Simulation summary

## perovskite KVF3 (Pm-3m)
r2SCAN+U results
remark: not an altermagnet
spin polarisation of a current along its best direction: 0.00 %
largest altermagnetic splitting: 0.00 eV
mean altermagnetic splitting: 0.000 eV

## rock-salt NiO
r2SCAN+U results
remark: not an altermagnet
spin polarisation of a current along its best direction: 0.00 %
largest altermagnetic splitting: 0.00 eV
mean altermagnetic splitting: 0.000 eV

## tetragonal AlNi6Mn (P4/mmm)
DFT-r2SCAN results
remark: not an altermagnet
spin polarisation of a current along its best direction: 0.00 %
largest altermagnetic splitting: 0.00 eV
mean altermagnetic splitting: 0.000 eV

## tetragonal Ga4Ni9Mn3 (P4/mmm)
DFT-r2SCAN results
remark: not an altermagnet
spin polarisation of a current along its best direction: 0.00 %
largest altermagnetic splitting: 0.00 eV
mean altermagnetic splitting: 0.000 eV

## triclinic Fe13Si2 (P-1)
DFT-r2SCAN results
remark: not an altermagnet
spin polarisation of a current along its best direction: 0.00 %
largest altermagnetic splitting: 0.00 eV
mean altermagnetic splitting: 0.000 eV

## GdCuO2 (R-3m)
r2SCAN+U results
remark: not an altermagnet
spin polarisation of a current along its best direction: 0.00 %
largest altermagnetic splitting: 0.00 eV
mean altermagnetic splitting: 0.000 eV

## α-CuI2O6
r2SCAN+U results
remark: not an altermagnet
spin polarisation of a current along its best direction: 0.00 %
largest altermagnetic splitting: 0.00 eV
mean altermagnetic splitting: 0.000 eV

## tetragonal Fe4Si (I4/m)
DFT-r2SCAN results
remark: not an altermagnet
spin polarisation of a current along its best direction: 0.00 %
largest altermagnetic splitting: 0.00 eV
mean altermagnetic splitting: 0.000 eV

## pyrochlore In2Mn2O7
DFT-r2SCAN results
remark: not an altermagnet
spin polarisation of a current along its best direction: 0.00 %
largest altermagnetic splitting: 0.00 eV
mean altermagnetic splitting: 0.000 eV

## rhombohedral Pd3Co2 (R-3m)
DFT-r2SCAN results
remark: not an altermagnet
spin polarisation of a current along its best direction: 0.00 %
largest altermagnetic splitting: 0.00 eV
mean altermagnetic splitting: 0.000 eV

## orthorhombic MnMgLa2Sr2O8 (Pmm2)
DFT-r2SCAN results
remark: not an altermagnet
spin polarisation of a current along its best direction: 0.00 %
largest altermagnetic splitting: 0.00 eV
mean altermagnetic splitting: 0.000 eV

## trigonal Fe5Si (P-3m1)
DFT-r2SCAN results
remark: not an altermagnet
spin polarisation of a current along its best direction: 0.00 %
largest altermagnetic splitting: 0.00 eV
mean altermagnetic splitting: 0.000 eV